DFT results

## oxygen-deficient brookite TiO2 with 1 O vacancy and 1 Ti-site Zn per 8 f.u., energetically preferred among sampled configurations, mechanically free, P1 structure
r2SCAN+rVV10 results
remark: not checked against measurements; the brookite cell's phonons weren't tested
shortest lattice constant: 5.170 Å
middle lattice constant: 5.447 Å
longest lattice constant: 9.233 Å
volume per formula unit: 32.48 Å³
largest displacement from an ideal site: 0.47 Å

## gaseous trimethoxy(methyl)silane (SiMe(OMe)3), C atom (bonded to 3 H and Si), molecule in isolation
PBEsol ΔSCF on r2SCAN+rVV10 geometries results
core-level C 1s binding energy (from the vacuum level, calibrated to one measured line): 290.12 eV
core-level C 1s binding-energy shift (relative to C bonded to 4 H in gaseous CH4): -0.72 eV

## amorphous oxide with a metal composition of In:Ga:Zn = 4:1:1, In atom (bonded to 5 O; 3.29 Å from the defect) at an O vacancy holding one H (charge +1; as H on metal; the missing O was bonded to 2 In and 1 Ga; nearest metals In at 2.0 Å, In at 2.2 Å, Ga at 2.9 Å, In at 3.3 Å and In at 3.9 Å)
r²SCAN results
remark: not checked against measurements; a learned potential made the glass; includes a lasting rearrangement of the glass; without the cell's charged background, about 0.2 eV higher per unit of positive charge; with the core hole its sign may differ
initial-state In 1s binding-energy shift (relative to its element's mean in the defect-free film): -0.16 eV
initial-state In 1s binding-energy shift (relative to the same atom without the defect): -0.01 eV

## organosilicate glass (SiCOH) with two methyl groups to three Si (modelled as Si27C18O45H54), reaction Si-CH3 + HCl → Si-Cl + CH4 of one molecule with one Si-CH3 bond, at one 1.84 Å bond picked as typical, with the attacked Si bonded to 3 O and 1 C, and the leaving C to 3 H and 1 Si at angles of 107°, 112° and 113° to the bond
PBE0-D3(BJ) on r2SCAN+rVV10 geometries results
remark: the same calculation in r2SCAN+rVV10 missed its lab check on reaction energies; the glass is a bond-switching model
reaction energy (from the free gas and the empty glass, with the by-product removed to the gas, negative if favourable): -1.00 eV

## the gas-phase dissociation MoOBr3⁻ → MoOBr2 + Br⁻
ωB97M-V//ωB97X-D3(BJ) results
remark: not checked against measurements
dissociation energy at 0 K: 2.69 eV

## hydroxylated m-ZrO2(-111) with 2.3 terminal OH, 2.3 bridging OH and 2.3 adsorbed H2O per nm², band of the rock of OH2 bonded to Zr (mixed with the wag of OH2 bonded to Zr; bend of OH bonded to two Zr; one mode per cell), A_cell = 1.3 nm²
rev-vdW-DF2 results
remark: such values missed their lab check in r2SCAN+rVV10
harmonic wavenumber: 692 cm-1

## isolated Zn atom on substrate-free 1T-ZrS2 single layer with a cross-layer S vacancy pair on nearest-neighbour top and bottom sites, adsorption geometry, 46-atom sheet under periodic boundary conditions
r2SCAN+rVV10 results
highest filled level relative to the vacuum (on the atom's side): -5.12 eV
lowest empty level relative to the vacuum (on the atom's side): -4.96 eV

## an extra Na atom in amorphous WN, relaxed from the largest voids, mean over sites
RPBE on r2SCAN geometries results
remark: not checked against measurements; a learned potential made the glass
solution energy (against bulk Na): 0.09 eV